First-principles data

the Ti₃AlC(100)/LaCuO₂(011̄2) contact was studied in r2SCAN+rVV10 with HSE06 band edges (remark: this method failed a lab check: a barrier's change between two metals on one substrate), where its n-type Schottky barrier equals 1.46 eV and its p-type Schottky barrier equals 2.35 eV.

P6/mmm YSi2(10-11) on P-6m2 WC(10-11) was studied in r2SCAN+rVV10, where its work of separation W_sep equals 3.41 J/m², its shortest interfacial contact distance equals 2.47 Å and its ΔΦ (YSi₂ relative to WC) equals -0.0841 eV.

Within r2SCAN+rVV10 with HSE06 band edges, the bcc W(110)/AgGaTe₂(110) contact (remark: this method failed a lab check: a barrier's change between two metals on one substrate) is found to have an n-type Schottky barrier of 0.0750 eV and a p-type Schottky barrier of 0.984 eV.

a bilayer of Bi₄Te₃Se₃ was studied in r2SCAN+rVV10 (remark: this method failed a lab check: work of separation), where its ideal work of separation equals 0.286 J/m².

Fddd Sc2S3(111) on Fm-3m BaS(100) was studied in r2SCAN+rVV10 with HSE06 band edges, where its hole barrier from Sc₂S₃ into BaS equals -0.289 eV and its electron barrier from BaS into Sc₂S₃ equals -1.42 eV.

Within r2SCAN+rVV10, Ag(111) on MoGe₂(100) is found to have a work of separation W_sep of 2.13 J/m², a shortest interfacial contact distance of 2.45 Å and a ΔΦ (Ag relative to MoGe₂) of -0.389 eV.

In0.5Ga0.5P/In0.625Al0.375P on GaAs(001) was studied in HSE06 + SOC, where its electron barrier from In₀.₅Ga₀.₅P into In₀.₆₂₅Al₀.₃₇₅P equals 0.114 eV, its hole barrier from In₀.₅Ga₀.₅P into In₀.₆₂₅Al₀.₃₇₅P equals 0.131 eV, its theoretical energy gap of In₀.₅Ga₀.₅P equals 1.94 eV and its theoretical energy gap of In₀.₆₂₅Al₀.₃₇₅P equals 2.19 eV.

Within r2SCAN+rVV10, Mg(0001) on TaB₂(101̄1) is found to have a work of separation W_sep of 1.92 J/m², a shortest interfacial contact distance of 2.31 Å and a ΔΦ (Mg relative to TaB₂) of -0.588 eV.

Within HSE06 + SOC, CdSe/InAs on InAs(110) is found to have a hole barrier from CdSe into InAs of -0.801 eV, a theoretical energy gap of CdSe of 1.38 eV and a theoretical energy gap of InAs of 0.300 eV.

Mg(101̄0) on Ga₂Te₅(100) was studied in r2SCAN+rVV10 (remark: this method failed a lab check: work of separation), where its work of separation W_sep equals 1.10 J/m².

Within r2SCAN+rVV10, Fm-3m Yb(100) on Pnma PtSi(100) is found to have a work of separation W_sep of 3.22 J/m², a shortest interfacial contact distance of 2.80 Å and a ΔΦ (Yb relative to PtSi) of -2.43 eV.

Na(110) on YRh₂(110) was studied in r2SCAN+rVV10, where its work of separation W_sep equals 1.51 J/m², its shortest interfacial contact distance equals 2.87 Å and its ΔΦ (Na relative to YRh₂) equals -1.34 eV.

Within r2SCAN+rVV10, a bilayer with Mo₀.₇₅W₀.₂₅S₂ on top of WS₂ is found to have a binding energy Eb of 17.9 meV/Å², an interface spacing of 3.40 Å and an interface dipole of 0.0282 eV.

Within r2SCAN+rVV10, Mo₃Ga(111) on Mo₂C(101) is found to have a work of separation W_sep of 5.30 J/m², a shortest interfacial contact distance of 2.10 Å and a ΔΦ (Mo₃Ga relative to Mo₂C) of 0.00220 eV.

a bilayer with PbO on top of GaGeTe was studied in r2SCAN+rVV10 with HSE06 band edges (remark: this method failed a lab check: barrier for holes), where its hole barrier from GaGeTe into PbO equals 0.0848 eV.

the Pt(111)/MgTiO₃(0001) contact was studied in r2SCAN+rVV10 with HSE06 band edges (remark: this method failed a lab check: a barrier's change between two metals on one substrate), where its n-type Schottky barrier equals 2.10 eV and its p-type Schottky barrier equals 3.16 eV.

Within r2SCAN+rVV10, Nb₃Si(100) on BaTe(100) (remark: this method failed a lab check: work of separation) is found to have a work of separation W_sep of 1.46 J/m².

the junction between InGaAs (In fraction 0.25) and Al₀.₁₂₅Ga₀.₈₇₅As₀.₇₅Sb₀.₂₅ (substrate: GaAs(001)) was studied in HSE06 + SOC, where its electron barrier from In₀.₂₅Ga₀.₇₅As into Al₀.₁₂₅Ga₀.₈₇₅As₀.₇₅Sb₀.₂₅ equals 0.370 eV, its hole barrier from In₀.₂₅Ga₀.₇₅As into Al₀.₁₂₅Ga₀.₈₇₅As₀.₇₅Sb₀.₂₅ equals -0.220 eV, its theoretical energy gap of In₀.₂₅Ga₀.₇₅As equals 0.950 eV and its theoretical energy gap of Al₀.₁₂₅Ga₀.₈₇₅As₀.₇₅Sb₀.₂₅ equals 1.10 eV.

P-3m1 PtSe2(0001) on R-3c Al2O3(0001) was studied in r2SCAN+rVV10 with HSE06 band edges (remark: this method failed a lab check: a barrier's change between two metals on one substrate), where its n-type Schottky barrier equals 5.99 eV and its p-type Schottky barrier equals 2.21 eV.

Within r2SCAN+rVV10 with HSE06 band edges, the TaC(100)/Sb₂S₃(100) contact (remark: this method failed a lab check: a barrier's change between two metals on one substrate) is found to have an n-type Schottky barrier of 0.226 eV and a p-type Schottky barrier of 1.56 eV.

the CdF₂(111)/Si(111) interface, lattice match 3 was studied in r2SCAN+rVV10 with HSE06 band edges, where its hole barrier from CdF₂ into Si equals -4.25 eV and its electron barrier from Si into CdF₂ equals -0.136 eV. Experiment gives the interface of Si with CdF2 a conduction band offset of 0.6 eV (Si's edge is the higher, film, across a thin CaF2 layer on Si(111), XPS).

Within r2SCAN+rVV10, TlInS₂(0001) on GaAs(111)B is found to have a work of separation W_sep of 0.612 J/m², a shortest interfacial contact distance of 2.35 Å and an interface dipole of -1.07 eV.

Within r2SCAN+rVV10, Pd(111) in contact with corundum-type Ga₂O₃(011̄2) (remark: this method failed a lab check: a work of adhesion's change between two substrates) is found to have a work of separation W_sep of 1.61 J/m², a work of adhesion (capped at twice the metal surface energy) of 1.61 J/m² and a contact angle of 98.4 degrees.

the BAs(110)/trigonal SiO₂(011̄1) interface was studied in r2SCAN+rVV10 with HSE06 band edges, where its hole barrier from BAs into SiO₂ equals 3.61 eV and its electron barrier from SiO₂ into BAs equals -2.50 eV.

Within r2SCAN+rVV10, Fm-3m Cu(111) on P-31m Ta2N(0001) is found to have a work of separation W_sep of 4.40 J/m², a shortest interfacial contact distance of 2.47 Å and a ΔΦ (Cu relative to Ta₂N) of -0.0115 eV.

P21/c Pd7Se2(100) on R-3 NaBiO3(0001) was studied in r2SCAN+rVV10 with HSE06 band edges (remark: this method failed a lab check: a barrier's change between two metals on one substrate), where its n-type Schottky barrier equals -0.326 eV and its p-type Schottky barrier equals 2.96 eV.

Fm-3m Rh2P(110) on Pnma LaAsTe(100) was studied in r2SCAN+rVV10, where its shortest interfacial contact distance equals 2.38 Å and its interface dipole equals 2.50 eV.

Within r2SCAN+rVV10 with HSE06 band edges, the Ca₃GeO(121)/Mg₂Sn(110) interface is found to have a hole barrier from Ca₃GeO into Mg₂Sn of 0.285 eV and an electron barrier from Mg₂Sn into Ca₃GeO of 0.854 eV.

Within r2SCAN+rVV10 with HSE06 band edges, the hexagonal CdS(101̄0)/AgCd₂GaS₄(010) interface is found to have a hole barrier from CdS into AgCd₂GaS₄ of -0.260 eV and an electron barrier from AgCd₂GaS₄ into CdS of -0.295 eV.

a bilayer of SnPHO₃ was studied in r2SCAN+rVV10, where its ideal work of separation equals 0.333 J/m², its shear stiffness Ks equals 45.6 GPa/nm and its interlayer gap between outermost atomic planes equals 1.47 Å.

trigonal Ba₂CaO₃ [No. 164] was studied in r²SCAN, where its theoretical direct band gap equals 2.83 eV.

BiOBr(001) on LiF(100) was studied in r2SCAN+rVV10, where its work of separation W_sep equals 0.224 J/m², its shortest interfacial contact distance equals 2.98 Å and its interface dipole equals 0.325 eV.